First-principles data

compound; symmetry; system; functional; remark; result; measured
BCZr2; Cmcm, orthorhombic; on the lattice of Zr2BN; PET-OMat-S (machine-learned potential); -; "shear modulus (Hill average) 130.1 GPa; Young's modulus (Hill average) 325.4 GPa; Poisson's ratio (Hill average) 0.251; longitudinal speed of sound in a polycrystal 7.704 km/s; transverse speed of sound in a polycrystal 4.444 km/s; elastic Debye temperature 625.7 K"; -
Cu3K2RbSb2; R-3m, rhombohedral; on the lattice of RbK2Cu3As2; PBEsol; -; "shear modulus (Hill average) 18.26 GPa; Young's modulus (Hill average) 47.73 GPa; elastic constant C11 60.97 GPa; elastic constant C12 31.73 GPa; elastic constant C13 28.44 GPa"; -
Ga3In3PSb5; Pmm2, orthorhombic; -; PET-OMAD-S (machine-learned potential); -; "shear modulus (Hill average) 23.64 GPa; Young's modulus (Hill average) 62.34 GPa; Poisson's ratio (Hill average) 0.319; longitudinal speed of sound in a polycrystal 3.571 km/s; transverse speed of sound in a polycrystal 1.842 km/s; elastic Debye temperature 213.7 K"; -
AtNTi; Pmmn, orthorhombic; -; r²SCAN+D3(BJ); -; "shear modulus (Hill average) 31.75 GPa; Young's modulus (Hill average) 78.15 GPa; Poisson's ratio (Hill average) 0.231"; -
O6PbPdPt2; Cmmm, orthorhombic; -; r2SCAN; -; "shear modulus (Hill average) 57.19 GPa; Young's modulus (Hill average) 156.3 GPa; Poisson's ratio (Hill average) 0.366; longitudinal speed of sound in a polycrystal 5.058 km/s; transverse speed of sound in a polycrystal 2.324 km/s; elastic Debye temperature 335.6 K"; -
Mo3Pt4Co; Cmm2; on the lattice of Mo3Ru4Co; MACE-MPA-0 (machine-learned potential); -; "shear modulus (Hill average) 114.6 GPa; Young's modulus (Hill average) 310.6 GPa; Poisson's ratio (Hill average) 0.355; longitudinal speed of sound in a polycrystal 5.570 km/s; transverse speed of sound in a polycrystal 2.640 km/s; elastic Debye temperature 365.0 K"; -
Ge2O6Zr; P-31m, trigonal; -; PBEsol; -; "shear modulus (Hill average) 117.8 GPa; Young's modulus (Hill average) 300.8 GPa; elastic constant C11 397.6 GPa; elastic constant C12 163.6 GPa; elastic constant C13 152.3 GPa"; -
Co2NiPt; Pmmm, orthorhombic; -; PET-OMat-S (machine-learned potential); -; "shear modulus (Hill average) 94.54 GPa; Young's modulus (Hill average) 241.4 GPa; Poisson's ratio (Hill average) 0.277; longitudinal speed of sound in a polycrystal 4.924 km/s; transverse speed of sound in a polycrystal 2.736 km/s; elastic Debye temperature 393.9 K"; -
Au3V; P6_3/mmc, hexagonal; -; MACE-MPA-0 (machine-learned potential); not the ground state; "shear modulus (Hill average) 35.22 GPa; Young's modulus (Hill average) 97.02 GPa; elastic constant C11 174.3 GPa; elastic constant C12 114.9 GPa; elastic constant C13 99.96 GPa; elastic constant C33 209.4 GPa"; -
rock-salt BaO; -; -; PBEsol; -; "shear modulus (Hill average) 38.50 GPa; Young's modulus (Hill average) 99.20 GPa; elastic constant C11 138.2 GPa; elastic constant C12 48.14 GPa; elastic constant C44 34.68 GPa"; shear modulus 35.37 GPa (rock salt, 298 K, adiabatic, Hill average of single-crystal constants, ultrasonic pulse), C11 125.7 GPa (single crystal, 293 K, ultrasonic), C12 50 GPa, C44 34 GPa (NaCl structure)
Zr2TiS3Se3; R3; -; PET-MAD-S 1.6+D3(BJ) (machine-learned potential); -; "shear modulus (Hill average) 23.68 GPa; Young's modulus (Hill average) 58.46 GPa; elastic constant C11 128.4 GPa; elastic constant C12 27.66 GPa; elastic constant C13 9.49 GPa; elastic constant C33 39.18 GPa"; -
CsMnFeCl6; P-31m; -; MACE-MPA-0 (machine-learned potential); -; "shear modulus (Hill average) 6.63 GPa; Young's modulus (Hill average) 17.68 GPa; highest zone-centre vibration of the computed cell 281.8 cm⁻¹; energy relative to the P312 order 5.803 meV/atom; Poisson's ratio (Hill average) 0.333; longitudinal speed of sound in a polycrystal 3.199 km/s"; -